Calculated properties

With r²SCAN+rVV10, we obtain for the reaction Si-CH3 + CH3OH → Si-OCH3 + CH4 of one molecule with one Si-CH3 bond in porous organosilicate glass (SiCOH) with two methyl groups to three Si (modelled as Si27C18O45H54) (at one 1.84 Å bond picked as typical, with the attacked Si bonded to 3 O and 1 C, and the leaving C to 3 H and 1 Si at angles of 111°, 111° and 111° to the bond, with the molecule beside it, before it reacts) (remark: the glass is a bond-switching model) a Bader effective charge of the Si being attacked of 3.16 e, a Bader charge on the leaving C atom of -0.75 e, an AIM charge on the oxygen atom from the reactant molecule of -1.17 e and a q_Bader(transferred H) of 0.61 e.
Calculations on the reaction Si-C + CH3OH → Si-OCH3 + H-C of one molecule with one Si-C bond in a-SiOC (9 at.% C, H-free, Si42C10O64 supercell) (at one 1.93 Å bond picked as typical, with the attacked Si bonded to 2 O and 2 C, and the leaving C to 4 Si at angles of 109°, 113° and 117° to the bond, at the transition state) with r²SCAN+rVV10 (remark: the glass is a bond-switching model) yield a Bader effective charge of the Si being attacked of 3.02 e, a Bader charge on the leaving C atom of -2.53 e, an AIM charge on the oxygen atom from the reactant molecule of -1.29 e and a q_Bader(transferred H) of 0.40 e.
Calculations on the reaction Si-H + CH3OH → Si-OCH3 + H2 of one molecule with one Si-H bond in hydrogenated amorphous silicon, with 10% H (modelled as H12Si108) (at one 1.5 Å bond picked for a low transition state, with the attacked Si bonded to H at 1.50, Si at 2.32, Si at 2.36 and Si at 2.37 Å, and the leaving H to 1 Si, with the molecule beside it, before it reacts) with r²SCAN+rVV10 (remark: a learned potential made the glass; other bonds change too) yield a Bader effective charge of the Si being attacked of 0.66 e, a Bader charge on the leaving H atom of -0.64 e, an AIM charge on the oxygen atom from the reactant molecule of -1.32 e and a q_Bader(transferred H) of 0.63 e.
With r²SCAN+rVV10, we obtain for the reaction Si-C + CH3OH → Si-OCH3 + H-C of one molecule with one Si-C bond in a-SiOCN containing 11 at.% H (Si40O40N18C10H14 cell) (at one 1.88 Å bond picked as typical, with the attacked Si bonded to 2 O, 1 N and 1 C, and the leaving C to 2 H and 2 Si at angles of 106°, 106° and 129° to the bond, in the product) (remark: the glass is a bond-switching model) a Bader effective charge of the Si being attacked of 3.21 e, a Bader charge on the leaving C atom of -0.76 e, an AIM charge on the oxygen atom from the reactant molecule of -1.40 e and a q_Bader(transferred H) of 0.07 e.